PBEsol predicts that a lead dopant on an indium site (site 2 of 2) in In$_2$Ga$_3$AlN$_6$ (space group No. 156) (1 of 8 replaced) has a cell parameter a of 3.281 Å, a lattice constant c of 16.31 Å, a ⟨d⟩ from the doped site to its 4 NNs of 2.189 Å and a change in average atomic volume of 0.946 %.

PET-OMat-S (machine-learned potential) predicts that Li2AgSb (space group Cmcm) (remark: without LO-TO splitting) has a highest Γ-point phonon frequency of 350 cm⁻¹.

PBEsol gives In$_6$As$_5$Sb(010) surface (space group No. 8) (13.1 Å thin film) an electron affinity χ of 4.25 eV.

PBEsol predicts that the (10-10) surface of Ru2B3 (space group P63/mmc) (5.0 Å film) has an E$_{surf}$ of 2.88 J/m2.

rVV10 predicts that a (010)-cut slab of SiCO$_4$ (slab thickness of about 8 Å, surface indexed in the ordered cell) has an electron affinity χ of 3.13 eV.

r2SCAN+D3(BJ) gives Al$_5$AsSb$_4$(11-20) surface (space group No. 160) (8.6 Å thin film) (remark: doubtful: it includes the strain energy of another functional's geometry) an E$_{surf}$ of 0.76 J/m2.

PBEsol gives the neutral indium self-interstitial in CsInO$_2$ (space group No. 194) (32-site supercell) a maximum host-atom displacement of 1.182 Å.

r2SCAN predicts that a neutral arsenic-on-gallium antisite (next to 2 As and 2 P) in Ga$_2$Al$_3$P$_3$As$_2$ (space group No. 8) (30-atom supercell, elemental reference states) (remark: doubtful: it includes the strain energy of another functional's geometry) has an energy of formation of 2.57 eV.

PET-OMat-S (machine-learned potential) gives HgSiN$_2$ (space group No. 156) a volume per atom of 12.8 Å3/atom.

GFN1-xTB (tight binding) predicts that luzonite AlGa$_3$As$_4$ (space group No. 215) has a volume per atom of 23.4 Å3/atom.

PBE+D3 predicts that CuSnO$_2$ (space group No. 99) (remark: doubtful: it includes the strain energy of another functional's geometry) has an E$_f$ of -0.84 eV per atom.

PBE+D3 predicts that rock-salt KCl(001) surface (space group No. 225) (15.6 Å thin film) (remark: doubtful: it includes the strain energy of another functional's geometry) has an E$_{surf}$ of 0.23 J/m2. Experiment gives it a surface energy of 0.11 J/m² ((001) face, extrapolated to 0 K, cleavage or contact angle).